DFT results

At the B3LYP-D4/C-PCM with no outer waters level, aqueous [NbF6]⁻ (octahedral, singlet) shows a harmonic wavenumber of the highest-frequency mode of 655 cm⁻¹.
At the harmonic transition-state theory on r2SCAN+rVV10//rev-vdW-DF2 level, the elementary step SiCl₂I₂* + * → SiCl₂I* + I* on Mo₃Si(110) with Si termination (remark: the same calculation in rev-vdW-DF2 missed its lab check on barriers; the barrier may be too low, as DFT didn't follow the whole path; the saddle is mainly another motion than the bond's breaking) shows a log10 kf(200 °C) in s⁻¹ of 10.1, a log10 kf(300 °C) in s⁻¹ of 10.5, a log10 kf(400 °C) in s⁻¹ of 10.9, a base-10 logarithm of the per-site reverse rate constant in s⁻¹ at 300 °C and unit coverages of 6.3 and a log₁₀ of the surface reaction probability per collision from the gas phase at 300 °C of 0.0.
At the r2SCAN level, monoclinic β-Ga₂O₃ (C2/m) with 8.33% of the Ga atoms replaced by W (3.2×10²¹ cm⁻³) (periodic array of neutral dopants, site beside 6 O, at the undoped r2SCAN lattice, site symmetry m, no spin-orbit coupling) (remark: not checked against measurements; dopant states pin the Fermi level, so the carrier count is an estimate) shows a mean energy of the majority-spin W d level in the conduction band (above the valence band edge) of 3.34 eV, a bottom of the majority-spin W d level in the conduction band (above the valence band edge) of 2.86 eV, a top of the majority-spin W d level in the conduction band (above the valence band edge) of 3.61 eV, a filling of the majority-spin W d level in the conduction band of 98 % and a share on W of the majority-spin W d level in the conduction band of 78 %.
At the transition-state theory on rev-vdW-DF2//r2SCAN+rVV10 level, the etch step (*N)2(*NH)Si(OH) + HCl(g) → (*N)(*NH)SiCl(OH) + *NH (HCl breaking the Si-N back bond (to *N)) on β-Si3N4(0001) with 6.0 OH and 6.0 NH per nm² (1.50 nm² cell) (remark: r2SCAN+rVV10 missed its lab check on barriers; the surface is metastable, as it has a lower form) shows a log10(r/s⁻¹) for barrier crossing per vacant site from the gas at 1 Torr and 25 °C of -41.1, a log10(r/s⁻¹) for barrier crossing per vacant site from the gas at 1 Torr and 250 °C of -22.5, a log10(r/s⁻¹) for barrier crossing per vacant site from the gas at 1 Torr and 600 °C of -12.5, a log₁₀[k(25 °C)/s⁻¹] for reaction from the adsorbed complex of -36.4, a log₁₀[k(250 °C)/s⁻¹] for reaction from the adsorbed complex of -15.6 and a log₁₀[k(600 °C)/s⁻¹] for reaction from the adsorbed complex of -4.5.
According to r2SCAN ΔSCF, Hᵢ-v_Ga in ZB AsGa (charge -2, atom: As with 1 H at 1.51 Å and 3 Ga at 2.45 Å, 1.5 Å from the defect) (remark: such values missed their lab check; one k-point can split like atoms by about 0.3 eV) has an As 3d core-level binding energy shift from the defect-free crystal of -0.08 eV, an initial-state term of ΔEB(As 3d) (defective minus perfect crystal) of -0.26 eV and a core-hole screening component of the arsenic 3d XPS chemical shift vs. the defect-free crystal of 0.18 eV.
According to r2SCAN + T-matrix and Boltzmann transport, N_Ge in diamond-cubic Ge in Fd3̄m (charge -1, no free-carrier scattering, 1e20 defects/cm³) (remark: this method missed its lab check on dopants that give free carriers; sensitive to a small gap between the defect's levels) has a κL (300 K, defect mass perturbation only) of 52.2 W m-1 K-1 and a lattice thermal conductivity at room temperature with defect scattering from force-constant changes only of 41.3 W m-1 K-1.
According to transition-state theory on rev-vdW-DF2//r2SCAN+rVV10 (no better than guessing on published processes), the initial uptake of (cyclopentadienyl)tris(dimethylamido)hafnium after the inhibitor pyridine (100 Pa; a layer with a one-molecule gap in each cell wherever it stays) on pair of bare Cu(111) and, as its reference, amorphous HfO₂ with 6.7 OH/nm² (precursor at 10 Pa) (remark: this method missed its lab check on sticking probabilities; first steps on ideal surfaces, not a film's selectivity; one patch of a glass that a learned potential made; this approach missed its lab check on selectivity; uptake on Cu(111) is rough) has a log10 of the uptake rate ratio of Cu(111) to HfO₂ at 150 °C of -1.6, a log10 of the uptake rate ratio of Cu(111) to HfO₂ at 250 °C of -2.5 and a log10 of the uptake rate ratio of Cu(111) to HfO₂ at 350 °C of -2.8.
At the RPBE on r2SCAN geometries level, an excess Al atom in non-crystalline Ni₅₀Ta₅₀ (relaxed from the largest voids, mean over sites) (remark: the same calculation in r2SCAN missed its lab check; a learned potential made the glass; single hops understate the barrier to diffusion) shows an activation energy of the lowest-barrier elementary jump of 1.06 eV.
At the r2SCAN ΔSCF on r2SCAN+rVV10 geometries level, a surface O atom (bonded to 2 Ti, and to Ti of the adsorbate; 1.2 Å below the adsorbate-free surface's top heavy atom) beside the adsorbed product of the step O-H* + O-Ti(NMe2)3* → (O)2Ti(NMe2)2* + HNMe2 (earlier: Ti(NMe2)4 binds at O-H and loses NMe2 as HNMe2) on hydroxyl-covered anatase TiO₂(001) with a terminal OH density of 4.7 × 10¹⁴ cm⁻² (coverage 0.78 per nm²) (remark: its lab check passed, but had no case like this; the real surface's full reconstruction is left out; the product may have lower forms) shows an O 1s BE (vs. E_vac of the adsorbate-free surface, one-point calibration to experiment) of 534.97 eV, a XPS chemical shift of O 1s from the substrate component of -0.68 eV, an initial-state contribution to the O 1s core-level shift relative to the substrate peak of -0.69 eV and a ΔBE_final(O 1s) vs. substrate peak of 0.01 eV.
At the r2SCAN+rVV10 level, a single Cu adatom on α-cristobalite SiO2(101) with 4.9 single silanols per nm² (unreacted with the surface) (remark: this method missed its lab check) shows an adsorption energy relative to the isolated gas-phase atom (positive = exothermic) of 0.68 eV.
According to transition-state theory on PBE0-D3(BJ), the gas-phase reaction GaMe2Cl + H2O → GaMeCl(OH) + CH4 (remark: not checked against measurements; the barrier from the reactants' complex may be much higher) has a log10 k_eff (s⁻¹) per molecule at 100 Pa co-reactant pressure and 200 °C of -3.4, a log10 k_eff (s⁻¹) per molecule at 100 Pa co-reactant pressure and 300 °C of -2.4 and a log10 k_eff (s⁻¹) per molecule at 100 Pa co-reactant pressure and 400 °C of -1.6.
According to r2SCAN+rVV10, the band of the symmetric Mo-O stretch of O bonded to In and Mo (mixed with the skeletal bend at In bonded to six O; one mode per cell) at the reacting site after the step O-H* + MoO2Cl2 → O-MoO2Cl* + HCl on hydroxylated bixbyite In₂O₃(111) surface with 3.4 bridging OH/nm² (1.8 nm² cell) (remark: the product may have lower forms) has an average length of the bonds undergoing the stretching vibration of 1.728 Å, a bond-parallel Cartesian force constant k∥ between the two bonded atoms of 40.7 eV/Å² and a relative contribution of the named vibration to the band of 79 %.
According to rev-vdW-DF2, R-stacked bilayer MoSe₂ sliding from the AbA BcB to the AbA CaC configuration (at -1% biaxial strain, sites lettered from the bottom, anions in capitals) (remark: not checked against measurements; sensitive to the choice of valence shells) has a shear domain-wall energy per unit length in the FK model of 0.936 eV/nm, a formation energy of a tensile domain wall within the FK model of 1.491 eV/nm and a tensile domain-wall width w from the Frenkel-Kontorova (FK) model of 6.19 nm.
At the harmonic transition-state theory on rev-vdW-DF2 level, the reaction (MeCp)* → cyclo[C(CH2)CHCHCHCH]* + H* on Al/Sc-terminated Al3Sc(111) (remark: this method missed its lab check on barriers) shows a log10 kf(200 °C) in s⁻¹ of 0.5, a log10 kf(300 °C) in s⁻¹ of 2.6, a log10 kf(400 °C) in s⁻¹ of 4.2 and a base-10 logarithm of the per-site reverse rate constant in s⁻¹ at 300 °C and unit coverages of 2.8.
According to r2SCAN ΔSCF on r2SCAN+rVV10 geometries, a Cl atom (bonded to Si of the surface) of reacted SnCl4 (split into Cl3Sn (on Si) and Cl (on Si)) on H–Si(100)(2×1) with one Si–H bond per dimer atom (coverage 0.85 per nm²) (remark: not checked against measurements; other products may be lower) has a Cl 2p3/2 CLS vs. Sn-bonded Cl in gas-phase SnCl₄ of -2.46 eV, a Cl 2p3/2 BE shift, initial-state part (reference: Cl bonded to Sn in gas-phase SnCl₄) of -0.85 eV and a final-state component ΔE_final of the Cl 2p3/2 shift from Cl bonded to Sn in SnCl₄ gas of -1.61 eV.
According to LAK on r2SCAN geometries, an O atom (bonded to 4 Zn at 1.94 to 2.15 Å) in amorphous indium-zinc oxide (1:5 In:Zn) (defect-free, quenched sample 1) (remark: such values missed their lab check; a learned potential made the glass) has a ¹⁷O quadrupolar coupling constant C_Q of 1.37 MHz.